Relaxed structures from a DFT study of these cases:
- an O vacancy with added 2 F near the interface of amorphous HfO2 on amorphous SiO2
- an O vacancy near the interface of amorphous HfO2 on amorphous SiO2

They can include metastable forms and reference structures, such as a clean host or a free molecule. Learned potentials proposed many of the starting structures, and made any amorphous part.

A periodic cell (F2Hf40O149Si35, charge +2), relaxed in r2SCAN:
226
Lattice="11 0 0 0 11 0 0 0 24.3671" pbc="T T T"
O 7.027 3.692 0.113
Hf 8.04 7.368 0.136
Si 7.995 2.38 0.203
Hf 3.291 10.754 0.248
O 1.191 3.285 0.581
O 0.803 8.689 0.561
Hf 4.342 7.603 0.906
O 7.033 1.256 0.958
O 9.307 2.813 1.108
Hf 10.61 4.635 1.155
O 1.599 0.262 1.325
O 6.252 8.031 1.257
Hf 10.8 10.33 1.327
O 9.045 8.711 1.424
O 8.724 5.815 1.459
Hf 7.261 10.081 1.488
O 3.976 0.886 1.888
O 3.406 9.269 1.909
O 9.043 0.141 2.013
Hf 2.233 2.123 2.06
O 0.629 5.918 2.324
O 4.183 3.373 2.505
O 3.441 6.704 2.485
Hf 5.663 1.952 2.674
O 5.829 10.792 2.939
O 0.19 1.53 2.997
O 7.38 3.008 2.997
O 0.207 9.132 3.016
Hf 9.237 1.889 3.112
Hf 7.9 4.971 3.142
Hf 1.643 7.651 3.216
O 9.815 4.146 3.262
O 7.556 9.157 3.327
O 1.594 3.55 3.406
Hf 9.343 8.297 3.445
Hf 3.716 10.473 3.511
Hf 3.987 5.07 3.643
O 5.969 5.488 3.605
O 2.563 1.043 3.949
Hf 0.378 5.026 4.347
O 8.323 6.655 4.288
O 8.184 0.599 4.406
O 10.921 7.13 4.474
O 2.756 8.767 4.506
O 5.379 1.69 4.63
O 2.196 6.006 4.623
Hf 6.668 10.124 4.843
Hf 1.089 2.014 4.941
O 9.951 2.332 5.228
O 4.676 10.206 5.246
O 3.88 3.891 5.331
O 6.144 8.202 5.449
O 9.266 9.091 5.372
O 7.609 4.418 5.468
Hf 6.566 6.238 5.612
O 4.499 6.292 5.572
O 0.256 0.19 5.668
O 1.277 3.881 5.831
Hf 9.183 0.365 6.121
O 10.163 5.306 6.068
Hf 4.135 8.366 6.108
Hf 4.418 2.194 6.284
Hf 9.862 7.328 6.277
O 2.389 1.602 6.606
Hf 9.045 3.636 6.573
Hf 2.772 5.183 6.563
O 7.279 10.656 6.723
O 8.035 6.796 7.043
O 0.494 8.133 7.171
Hf 0.922 10.17 7.189
O 8.357 1.839 7.257
O 2.826 9.695 7.343
O 3.191 7.025 7.478
O 4.791 0.587 7.594
O 5.871 2.88 7.57
O 9.896 10.348 7.832
O 5.102 8.75 7.935
O 0.014 3.092 7.981
O 3.395 3.675 7.959
O 1.26 5.533 8.012
O 5.819 5.763 8.125
Hf 6.69 0.973 8.19
Hf 1.765 2.343 8.403
O 8.811 4.259 8.53
O 1.047 0.466 8.773
Hf 1.676 7.422 8.782
Hf 7.793 6.06 8.928
Hf 4.084 10.234 8.942
Hf 5.124 4.014 9.227
Hf 10.823 4.689 9.235
O 9.81 6.551 9.197
Hf 4.915 7.334 9.356
F 3.354 1.376 9.553
O 9.481 1.685 9.604
O 6.127 10.463 9.587
O 3.183 8.468 9.682
O 0.468 8.952 9.689
Hf 10.251 10.662 9.749
O 8.282 0.818 9.771
O 6.95 7.605 9.82
O 3.794 5.77 9.943
O 5.989 2.215 10.056
O 6.891 4.643 10.206
O 1.37 3.497 10.271
Hf 8.045 2.983 10.525
O 1.061 6.231 10.484
O 9.109 9.243 10.703
Hf 10.416 7.614 10.944
O 4.005 3.621 11.005
O 9.875 3.88 10.975
Hf 7.09 9.353 11.008
O 3.916 10.657 11.221
O 5.127 8.384 11.256
F 0.088 0.684 11.357
Hf 4.308 1.713 11.52
Hf 2.612 5.064 11.452
Hf 0.261 2.714 11.917
O 8.954 6.633 11.915
Si 4.18 9.352 12.177
O 7.337 10.886 12.186
O 2.401 1.91 12.334
O 8.034 2.382 12.366
O 0.393 7.842 12.593
O 5.567 1.692 12.966
O 0.99 4.323 12.971
O 3.457 5.913 13.001
O 7.255 8.225 12.979
O 2.924 8.733 12.97
Si 7.124 1.215 13.064
Si 8.383 7.066 13.347
O 5.21 9.787 13.381
O 0.303 1.902 13.724
Si 1.843 1.433 13.828
O 1.958 10.862 13.967
Si 6.146 8.707 14.143
O 7.692 5.882 14.188
Si 0.072 7.606 14.151
O 9.625 4.174 14.256
O 9.467 7.807 14.303
Si 4.308 6.065 14.375
O 5.328 7.347 14.374
Si 2.317 9.361 14.362
Si 0.212 4.568 14.461
O 7.554 0.943 14.586
O 5.057 4.636 14.584
O 0.446 6.139 14.674
O 2.775 2.182 14.884
O 0.99 8.658 14.94
Si 8.386 4.769 15.158
O 7.037 9.418 15.284
O 3.419 9.328 15.535
O 7.203 3.807 15.73
O 3.458 6.316 15.744
O 0.685 3.854 15.813
Si 7.692 10.863 15.769
Si 5.586 3.921 15.955
O 4.932 2.461 16.242
O 9.231 10.873 16.287
Si 3.384 2.011 16.38
O 9.137 5.438 16.415
O 3.079 0.521 16.883
O 0.31 1.429 16.868
Si 3.369 9.953 17.033
O 6.84 0.309 17.055
Si 0.888 2.944 17.138
O 5.054 4.834 17.2
Si 4.19 6.22 17.203
O 2.494 2.94 17.366
O 5.303 7.371 17.441
Si 10.021 0.644 17.488
O 4.779 9.867 17.728
Si 8.923 5.717 17.989
O 2.373 9.083 17.954
O 7.6 6.553 18.192
Si 6.184 10.399 18.201
O 9.156 1.798 18.265
O 3.084 6.491 18.352
O 0.153 3.481 18.48
O 10.185 6.553 18.524
O 7.032 9.056 18.532
Si 6.44 7.546 18.584
O 10.391 10.564 18.636
O 8.7 4.335 18.784
Si 2.59 7.893 19.045
Si 9.684 3.104 19.084
O 5.988 0.282 19.516
O 1.2 7.628 19.757
Si 10.665 7.231 19.9
O 5.905 7.152 20.067
Si 9.888 10.192 20.135
O 3.634 8.387 20.2
O 9.846 8.585 20.268
O 8.422 10.777 20.468
Si 7.019 0.529 20.713
O 9.679 2.877 20.703
O 7.203 2.116 20.837
O 10.48 6.154 21.109
Si 4.719 7.568 21.088
O 10.92 10.877 21.187
Si 8.365 2.871 21.658
O 3.946 6.285 21.707
O 7.825 4.341 22.053
O 6.323 10.988 22.061
O 5.398 8.501 22.258
Si 0.426 0.334 22.636
O 0.986 1.872 22.614
O 1.042 7.507 22.612
O 5.201 4.224 22.691
Si 10.673 6.577 22.659
O 2.593 4.12 22.793
Si 3.879 5.15 22.876
Si 6.119 9.737 23.022
O 1.731 10.29 22.988
O 8.554 2.058 23.073
Si 6.684 4.632 23.177
O 9.434 7.449 23.161
Si 1.959 2.817 23.521
Si 1.6 8.67 23.543
O 6.756 6.166 23.602
O 10.798 5.343 23.716
O 10.431 0.022 23.846
O 7.495 9.348 23.804
O 3.191 8.621 23.868
O 3.067 1.808 24.162
O 3.927 5.93 24.291
O 5.25 10.258 24.318

A periodic cell (F2Hf40O149Si35, charge +1, net moment 1 μB), relaxed in r2SCAN:
226
Lattice="11 0 0 0 11 0 0 0 24.3671" pbc="T T T"
O 7.021 3.675 0.1
Si 8.001 2.373 0.2
Hf 8.017 7.353 0.181
Hf 3.269 10.746 0.263
O 1.183 3.281 0.649
O 0.763 8.699 0.555
O 7.036 1.247 0.945
Hf 4.314 7.599 0.931
O 9.296 2.803 1.126
Hf 10.555 4.631 1.177
O 1.576 0.273 1.315
O 6.223 8.019 1.272
O 9.033 8.714 1.441
Hf 10.783 10.328 1.358
O 8.703 5.824 1.541
Hf 7.259 10.079 1.51
O 3.96 0.878 1.912
O 3.394 9.271 1.925
O 9.022 0.135 2.044
Hf 2.222 2.092 2.112
O 0.641 5.84 2.359
O 4.136 3.378 2.532
O 3.428 6.697 2.516
Hf 5.642 1.962 2.686
O 0.161 1.487 3.016
O 7.365 3.007 3.026
O 0.218 9.11 3.028
O 5.843 10.8 2.952
Hf 9.209 1.88 3.163
O 9.81 4.11 3.286
Hf 7.888 4.974 3.269
Hf 1.658 7.637 3.297
O 7.533 9.123 3.34
Hf 9.335 8.285 3.473
Hf 3.748 10.449 3.537
O 1.576 3.465 3.592
Hf 4.014 5.081 3.692
O 5.973 5.493 3.673
O 2.499 0.939 3.931
O 8.194 0.595 4.443
Hf 0.349 5.007 4.362
O 8.351 6.657 4.382
O 10.927 7.1 4.457
O 2.814 8.735 4.539
O 5.323 1.705 4.611
O 2.196 5.961 4.673
Hf 6.697 10.116 4.88
Hf 1.045 1.86 4.982
O 9.942 2.323 5.289
O 4.707 10.213 5.278
O 3.88 3.905 5.353
O 9.256 9.069 5.373
O 7.64 4.429 5.519
O 4.512 6.33 5.616
O 6.186 8.209 5.584
O 0.23 0.107 5.699
Hf 6.59 6.234 5.805
O 1.305 3.829 5.883
O 10.194 5.266 6.075
Hf 9.154 0.366 6.224
Hf 4.183 8.423 6.211
Hf 4.465 2.194 6.348
Hf 9.883 7.312 6.284
O 2.426 1.604 6.563
Hf 2.899 5.236 6.633
Hf 9.047 3.618 6.701
O 7.25 10.735 6.721
O 8.113 6.83 7.12
O 0.56 8.056 7.085
Hf 0.835 10.104 7.285
O 2.775 9.666 7.387
O 8.489 1.816 7.484
O 5.938 2.922 7.539
O 3.337 7.029 7.59
O 4.787 0.617 7.655
O 0.029 3.206 7.83
O 9.871 10.259 7.817
O 3.474 3.673 7.943
O 1.338 5.532 7.956
O 5.96 5.843 8.077
O 5.115 8.902 8.062
Hf 1.764 2.381 8.339
Hf 6.68 0.958 8.365
O 8.862 4.354 8.612
O 0.895 0.605 8.671
Hf 1.702 7.427 8.772
Hf 3.911 10.261 9.047
Hf 7.904 6.238 9.074
Hf 5.31 4.059 9.231
O 9.954 6.655 9.156
Hf 10.873 4.764 9.263
Hf 4.963 7.392 9.421
F 3.23 1.313 9.524
O 0.517 8.99 9.545
O 8.024 10.858 9.474
O 3.183 8.415 9.744
O 7.024 7.855 9.758
Hf 10.062 10.841 9.787
O 6.441 2.393 9.963
O 3.975 5.714 9.983
O 5.628 10.925 9.992
O 1.397 3.444 10.165
O 6.927 4.891 10.299
O 1.19 6.195 10.427
O 9.621 1.761 10.474
Hf 8.172 3.244 10.772
O 4.098 3.454 10.858
Hf 10.516 7.76 10.922
Hf 7.184 9.679 10.902
O 10.016 4.141 11.038
O 9.306 9.365 10.992
F 0.507 0.433 11.231
O 5.164 8.475 11.225
O 3.557 10.555 11.327
Hf 4.303 1.526 11.449
Hf 2.677 4.93 11.395
Hf 0.226 2.499 11.698
O 8.964 6.702 11.721
O 7.465 0.084 12.235
Si 4.146 9.315 12.194
O 2.478 1.881 12.293
O 0.545 7.756 12.544
O 7.83 2.686 12.59
O 5.477 1.643 12.949
O 1.027 4.192 12.874
O 3.494 5.858 12.909
O 7.326 8.315 12.887
Si 7.072 1.352 13.136
O 3.019 8.594 13.098
Si 8.415 7.106 13.181
O 5.233 9.835 13.324
O 0.29 1.779 13.552
Si 1.843 1.368 13.738
O 1.997 10.799 13.946
O 7.724 5.904 14.013
Si 6.2 8.741 14.035
Si 0.15 7.523 14.084
O 9.626 4.188 14.201
O 9.543 7.752 14.156
Si 0.241 4.486 14.324
Si 4.342 6.102 14.271
O 5.383 7.368 14.25
Si 2.345 9.309 14.405
O 5.078 4.675 14.514
O 0.512 6.051 14.595
O 7.454 1.032 14.666
O 2.713 2.125 14.85
O 1.008 8.585 14.936
Si 8.39 4.833 15.053
O 7.04 9.436 15.23
O 3.499 6.386 15.644
O 3.41 9.331 15.618
O 0.637 3.764 15.714
O 7.208 3.885 15.672
Si 7.624 10.882 15.771
Si 5.589 3.968 15.886
O 4.917 2.512 16.157
Si 3.38 2.032 16.32
O 9.073 5.565 16.328
O 9.158 10.873 16.309
O 3.158 0.559 16.913
O 0.294 1.381 16.855
O 6.729 0.274 17.05
Si 0.866 2.913 17.063
O 5.032 4.87 17.133
Si 4.213 6.284 17.109
Si 3.344 9.983 17.095
O 2.472 2.954 17.299
O 5.372 7.387 17.355
Si 9.997 0.621 17.484
Si 8.908 5.731 17.923
O 4.706 9.815 17.883
O 2.287 9.163 18.008
Si 6.138 10.381 18.238
O 9.14 1.77 18.272
O 3.113 6.589 18.257
O 7.61 6.555 18.276
O 0.14 3.464 18.412
O 10.178 6.527 18.509
O 7.026 9.061 18.55
Si 6.431 7.551 18.571
O 10.379 10.547 18.639
O 8.689 4.312 18.655
Si 9.674 3.107 19.029
Si 2.559 7.922 19.03
O 5.992 0.285 19.546
O 1.197 7.543 19.742
Si 10.65 7.198 19.891
O 5.826 7.16 20.029
Si 9.892 10.182 20.142
O 3.567 8.394 20.23
O 9.87 8.573 20.271
O 8.425 10.755 20.489
Si 7.03 0.519 20.735
O 9.664 2.935 20.66
O 7.216 2.107 20.851
O 10.445 6.143 21.119
Si 4.673 7.574 21.085
O 10.91 10.888 21.202
Si 8.373 2.892 21.645
O 3.92 6.285 21.724
O 7.799 4.351 22.039
O 6.338 10.984 22.087
O 5.378 8.503 22.247
O 1.007 7.504 22.619
Si 0.402 0.336 22.662
O 0.959 1.879 22.667
O 5.18 4.226 22.7
Si 10.637 6.571 22.67
O 2.569 4.12 22.836
Si 3.858 5.152 22.895
Si 6.103 9.725 23.033
O 1.712 10.292 22.996
O 8.589 2.091 23.066
Si 6.669 4.627 23.178
O 9.397 7.434 23.183
Si 1.57 8.669 23.548
Si 1.94 2.818 23.575
O 6.747 6.154 23.623
O 10.762 5.337 23.733
O 7.468 9.325 23.827
O 10.405 0.013 23.867
O 3.159 8.611 23.884
O 3.059 1.808 24.189
O 3.914 5.929 24.309
O 5.221 10.251 24.316

A periodic cell (F2Hf40O149Si35, charge +1, net moment 1 μB), relaxed in r2SCAN:
226
Lattice="11 0 0 0 11 0 0 0 24.3671" pbc="T T T"
O 7.063 3.699 0.115
Hf 8.033 7.382 0.122
Si 8.017 2.368 0.205
Hf 3.327 10.751 0.281
O 0.815 8.704 0.595
O 1.216 3.284 0.658
O 7.056 1.236 0.907
Hf 4.331 7.584 0.939
O 9.318 2.81 1.124
Hf 10.58 4.616 1.154
O 6.241 8.019 1.224
O 1.638 0.242 1.352
O 8.727 5.804 1.439
O 9.045 8.715 1.399
Hf 10.819 10.349 1.404
Hf 7.271 10.111 1.474
O 3.994 0.879 1.938
O 3.518 9.296 1.907
O 9.029 0.139 2.043
Hf 2.234 2.083 2.143
O 0.586 5.867 2.376
O 4.078 3.352 2.546
O 3.389 6.688 2.502
Hf 5.622 1.965 2.789
O 0.195 1.443 2.985
O 7.389 2.924 3.018
O 0.175 9.079 3.031
O 5.909 10.858 3
Hf 7.865 4.911 3.089
Hf 9.249 1.844 3.184
O 9.783 4.106 3.279
Hf 1.609 7.618 3.296
O 7.53 9.115 3.27
Hf 9.298 8.211 3.41
Hf 3.793 10.448 3.55
O 1.521 3.459 3.611
O 5.932 5.378 3.579
Hf 3.94 5.061 3.683
O 2.564 0.969 3.994
O 8.253 6.575 4.201
Hf 0.284 5.033 4.384
O 8.293 0.543 4.497
O 10.864 7.132 4.516
O 2.827 8.736 4.462
O 5.269 1.766 4.707
O 2.137 5.984 4.66
Hf 6.795 10.046 4.893
Hf 1.079 1.841 5.035
O 4.795 10.147 5.244
O 10.039 2.298 5.276
O 3.74 3.86 5.328
O 9.107 9.009 5.302
O 7.638 4.362 5.454
O 4.508 6.233 5.549
O 6.207 8.124 5.451
O 0.296 10.93 5.501
Hf 6.598 6.165 5.601
O 1.244 3.854 5.869
O 10.159 5.346 6.105
Hf 4.195 8.324 6.091
Hf 9.275 0.294 6.252
Hf 4.338 2.251 6.436
Hf 9.851 7.437 6.378
Hf 9.076 3.626 6.605
Hf 2.82 5.206 6.649
O 2.298 1.567 6.753
O 7.316 10.655 6.785
O 8.028 6.745 7.033
O 0.634 8.087 7.071
O 8.374 1.845 7.216
O 2.889 9.578 7.174
Hf 0.977 10.118 7.159
O 3.323 6.992 7.55
O 4.806 0.605 7.6
O 5.882 2.885 7.645
O 9.764 9.821 7.694
O 0.007 0.797 7.922
O 0.087 3.294 7.895
O 3.437 3.739 7.925
O 5.149 8.753 7.91
O 1.274 5.618 7.974
O 5.824 5.746 8.132
Hf 6.743 1 8.238
O 8.819 4.256 8.542
Hf 1.475 2.071 8.664
Hf 1.717 7.478 8.763
Hf 7.774 6.04 8.933
Hf 4.086 10.233 8.871
F 2.071 10.973 8.929
O 9.802 6.618 9.133
Hf 10.859 4.787 9.226
Hf 5.07 4.015 9.282
Hf 4.924 7.335 9.325
Hf 10.052 10.785 9.516
F 3.414 1.739 9.58
O 0.466 9.039 9.565
O 6.134 10.469 9.568
O 8.448 1.106 9.655
O 3.212 8.488 9.671
O 6.96 7.607 9.812
O 3.801 5.779 9.957
O 5.965 2.207 10.126
O 1.421 3.646 10.232
O 6.87 4.634 10.21
O 0.296 1.191 10.37
O 1.046 6.326 10.448
Hf 8.006 2.959 10.53
O 9.08 9.34 10.639
Hf 10.417 7.756 10.85
O 9.879 3.733 10.853
Hf 7.072 9.384 10.975
O 4.053 3.705 11.165
O 5.133 8.399 11.235
O 3.945 10.703 11.183
Hf 4.346 1.753 11.542
Hf 2.603 5.102 11.461
Hf 0.316 2.638 11.776
O 8.997 6.683 11.849
Si 4.191 9.388 12.13
O 7.34 10.922 12.155
O 2.409 1.875 12.297
O 7.985 2.43 12.394
O 0.365 7.97 12.528
O 1.003 4.289 12.928
O 7.261 8.235 12.943
O 2.945 8.752 12.933
O 5.557 1.671 13.039
O 3.408 5.987 13.019
Si 7.123 1.224 13.071
Si 8.403 7.084 13.282
O 5.22 9.797 13.354
O 0.25 1.749 13.551
Si 1.812 1.396 13.762
O 1.992 10.845 13.982
O 7.71 5.894 14.119
Si 0.074 7.636 14.074
Si 6.156 8.711 14.106
O 9.615 4.173 14.22
O 9.471 7.827 14.261
Si 2.348 9.34 14.341
Si 0.205 4.572 14.374
Si 4.292 6.099 14.362
O 5.34 7.357 14.369
O 5.031 4.662 14.548
O 7.615 0.922 14.575
O 0.431 6.149 14.554
O 2.679 2.192 14.847
O 1.023 8.627 14.911
Si 8.379 4.783 15.107
O 7.043 9.405 15.264
O 3.442 9.303 15.529
O 7.185 3.824 15.674
O 0.659 3.865 15.748
O 3.457 6.339 15.743
Si 7.698 10.843 15.757
Si 5.567 3.933 15.903
O 4.886 2.48 16.172
Si 3.341 2.016 16.317
O 9.219 10.827 16.332
O 9.104 5.462 16.381
O 3.068 0.519 16.827
O 0.275 1.442 16.824
O 6.808 0.307 17.013
Si 3.365 9.953 17.014
Si 0.858 2.96 17.075
O 5.062 4.84 17.168
Si 4.197 6.226 17.191
O 2.462 2.941 17.32
O 5.301 7.385 17.44
Si 10.019 0.643 17.493
O 4.75 9.893 17.762
O 2.37 9.078 17.938
Si 8.91 5.728 17.961
O 7.604 6.582 18.194
Si 6.173 10.421 18.188
O 9.141 1.796 18.258
O 3.094 6.485 18.347
O 0.125 3.501 18.42
O 10.176 6.546 18.521
O 7.016 9.077 18.533
Si 6.435 7.563 18.585
O 8.675 4.338 18.744
O 10.443 10.608 18.666
Si 2.593 7.889 19.032
Si 9.669 3.117 19.052
O 6.016 0.331 19.488
O 1.203 7.615 19.737
Si 10.667 7.23 19.893
O 5.9 7.155 20.064
O 3.626 8.375 20.199
Si 9.917 10.209 20.153
O 9.868 8.598 20.257
O 8.441 10.786 20.452
Si 7.041 0.541 20.698
O 9.691 2.907 20.673
O 7.229 2.125 20.843
O 10.5 6.161 21.111
Si 4.714 7.562 21.092
O 10.918 10.885 21.242
Si 8.394 2.885 21.654
O 3.954 6.273 21.72
O 7.837 4.349 22.043
O 6.333 10.98 22.027
O 5.388 8.511 22.248
O 1.05 7.518 22.637
Si 0.431 0.336 22.695
O 0.987 1.878 22.683
O 5.215 4.212 22.698
Si 10.69 6.575 22.667
O 2.603 4.106 22.832
Si 3.892 5.137 22.894
Si 6.125 9.743 23.007
O 1.743 10.295 23.018
O 8.602 2.083 23.068
Si 6.7 4.629 23.177
O 9.439 7.435 23.154
Si 1.977 2.812 23.589
O 6.763 6.166 23.583
Si 1.608 8.678 23.578
O 10.819 5.333 23.718
O 7.501 9.344 23.778
O 10.443 0.021 23.907
O 3.201 8.612 23.893
O 3.09 1.804 24.205
O 3.941 5.912 24.306
O 5.276 10.292 24.296

A periodic cell (F2Hf40O149Si35), relaxed in r2SCAN:
226
Lattice="11 0 0 0 11 0 0 0 24.3671" pbc="T T T"
O 7.036 3.689 0.061
Si 8.003 2.382 0.184
Hf 8.051 7.359 0.179
Hf 3.336 10.777 0.204
O 1.213 3.278 0.556
O 0.84 8.743 0.614
O 7.035 1.271 0.931
Hf 4.349 7.612 0.881
O 9.318 2.806 1.079
Hf 10.601 4.616 1.169
O 6.261 8.029 1.229
O 1.663 0.299 1.267
O 9.048 8.719 1.434
Hf 10.846 10.434 1.415
O 8.72 5.83 1.508
Hf 7.279 10.096 1.488
O 4.018 0.92 1.84
O 3.486 9.309 1.835
O 9.019 0.155 1.993
Hf 2.275 2.133 2.046
O 0.665 5.873 2.288
O 3.449 6.716 2.443
O 4.177 3.401 2.509
Hf 5.68 1.975 2.673
O 0.155 1.384 2.931
O 5.852 10.817 2.915
O 7.384 3.059 2.964
O 0.223 9.161 3.032
Hf 9.24 1.907 3.114
O 9.823 4.133 3.24
Hf 7.908 5.01 3.247
Hf 1.631 7.628 3.193
O 7.547 9.158 3.332
O 1.519 3.467 3.393
Hf 9.351 8.334 3.454
Hf 3.749 10.47 3.47
O 5.989 5.561 3.635
Hf 4.032 5.115 3.656
O 2.56 1.017 3.872
O 8.195 0.627 4.365
Hf 0.394 4.979 4.35
O 8.381 6.704 4.367
O 10.938 7.101 4.406
O 2.822 8.742 4.4
O 5.434 1.716 4.614
O 2.202 5.982 4.576
Hf 6.681 10.146 4.863
Hf 1.144 1.973 4.959
O 9.986 2.351 5.203
O 4.694 10.224 5.208
O 3.946 3.932 5.318
O 9.324 9.128 5.369
O 7.616 4.46 5.45
O 6.165 8.217 5.517
O 4.463 6.348 5.559
O 0.32 0.205 5.738
O 1.314 3.868 5.826
Hf 6.526 6.258 5.756
O 10.172 5.266 6.037
Hf 9.199 0.413 6.101
Hf 4.121 8.42 6.11
Hf 9.842 7.28 6.206
Hf 4.574 2.246 6.33
O 2.526 1.702 6.51
Hf 9.003 3.615 6.608
Hf 2.803 5.195 6.556
O 7.319 10.679 6.68
O 8.074 6.845 7.071
O 0.45 8.078 7.127
O 2.778 9.672 7.115
O 8.315 1.846 7.196
Hf 0.853 10.111 7.285
O 3.202 7.032 7.521
O 4.881 0.638 7.621
O 5.917 3.036 7.585
O 3.413 3.739 7.941
O 9.97 10.624 7.875
O 0.004 2.973 8.016
O 1.238 5.501 7.952
O 5.853 5.88 7.994
O 5.022 8.944 7.965
Hf 1.845 2.35 8.323
Hf 6.796 0.789 8.431
O 8.816 4.298 8.526
O 1.645 0.348 8.696
Hf 1.576 7.39 8.777
Hf 3.725 10.409 8.872
Hf 7.794 6.153 8.971
Hf 5.165 4.054 9.22
Hf 10.842 4.65 9.217
O 9.827 6.524 9.232
O 7.753 10.133 9.226
Hf 4.823 7.441 9.264
F 3.496 1.591 9.486
O 3.03 8.538 9.596
O 0.283 8.931 9.588
O 8.562 1.422 9.722
O 6.841 7.642 9.828
Hf 9.623 10.618 9.816
O 3.848 5.782 9.936
O 5.528 10.863 10.026
O 6.072 2.322 10.051
O 1.467 3.512 10.214
O 6.857 4.776 10.178
O 1.088 6.185 10.441
Hf 8.024 3.102 10.591
F 10.882 0.851 10.947
O 9.964 3.73 10.902
Hf 6.911 9.447 10.945
O 4.084 3.572 11.021
Hf 10.405 7.617 10.961
O 9.082 9.123 11.064
O 4.963 8.412 11.169
O 3.476 10.645 11.343
Hf 4.455 1.554 11.366
Hf 2.697 5.009 11.382
Hf 0.405 2.656 11.852
O 8.959 6.481 11.869
Si 4.025 9.349 12.13
O 7.523 10.963 12.092
O 2.447 1.894 12.271
O 7.948 2.532 12.454
O 0.467 7.693 12.588
O 5.576 1.554 12.929
O 7.213 8.161 12.872
Si 7.17 1.227 13.022
O 0.939 4.28 12.992
O 3.436 5.852 13.001
O 2.937 8.602 13.064
Si 8.354 7.019 13.247
O 5.222 9.77 13.219
O 0.342 1.734 13.606
Si 1.909 1.362 13.742
Si 6.125 8.675 14.017
O 2.073 10.808 13.989
O 7.648 5.876 14.147
Si 0.057 7.548 14.126
O 9.445 7.771 14.199
O 9.583 4.168 14.304
Si 4.289 6.054 14.35
O 5.289 7.347 14.326
Si 2.307 9.289 14.399
O 7.596 0.917 14.55
Si 0.177 4.544 14.451
O 5.057 4.641 14.596
O 0.406 6.106 14.744
O 2.761 2.152 14.848
O 0.929 8.645 14.929
Si 8.341 4.801 15.151
O 7.007 9.384 15.174
O 3.381 9.234 15.607
O 3.471 6.316 15.746
Si 7.65 10.812 15.702
O 0.64 3.776 15.788
O 7.189 3.823 15.761
Si 5.572 3.921 15.959
O 4.924 2.458 16.222
Si 3.383 1.987 16.328
O 9.158 10.783 16.319
O 9.032 5.552 16.405
O 0.278 1.346 16.834
O 6.715 0.252 16.94
O 3.15 0.494 16.861
Si 0.865 2.861 17.093
Si 3.348 9.924 17.067
O 5.022 4.806 17.221
Si 4.241 6.24 17.182
O 2.469 2.876 17.331
O 5.448 7.309 17.353
Si 9.991 0.572 17.472
O 4.731 9.761 17.821
Si 8.935 5.702 18.002
O 2.303 9.142 18.02
O 9.126 1.728 18.247
Si 6.156 10.37 18.153
O 3.183 6.599 18.353
O 7.683 6.559 18.428
O 0.149 3.387 18.453
O 10.249 6.464 18.534
O 7.065 9.065 18.474
Si 6.475 7.555 18.582
O 10.408 10.529 18.64
O 8.705 4.269 18.698
Si 9.672 3.041 19.044
Si 2.59 7.939 19.081
O 6.018 0.292 19.448
O 1.222 7.558 19.778
Si 10.682 7.18 19.908
O 5.834 7.23 20.031
Si 9.899 10.156 20.136
O 9.867 8.546 20.243
O 3.581 8.458 20.271
O 8.425 10.735 20.441
Si 7.029 0.501 20.669
O 9.67 2.852 20.666
O 7.209 2.087 20.811
O 10.484 6.136 21.137
Si 4.685 7.604 21.102
O 10.896 10.851 21.213
Si 8.363 2.854 21.634
O 3.927 6.293 21.674
O 7.819 4.329 21.999
O 6.319 10.943 21.997
O 5.41 8.478 22.282
O 0.981 1.871 22.595
O 5.208 4.246 22.644
Si 0.42 0.33 22.658
Si 10.658 6.582 22.687
O 1.019 7.521 22.657
O 2.591 4.125 22.754
Si 3.876 5.157 22.847
O 8.56 2.051 23.047
Si 6.153 9.725 23.013
O 1.73 10.293 22.977
Si 6.695 4.64 23.141
O 9.418 7.459 23.164
Si 1.97 2.815 23.494
O 6.789 6.166 23.576
Si 1.596 8.69 23.576
O 10.77 5.337 23.724
O 3.199 8.624 23.833
O 7.525 9.35 23.792
O 10.45 0.038 23.887
O 3.112 1.818 24.078
O 3.933 5.933 24.256
O 5.288 10.281 24.284
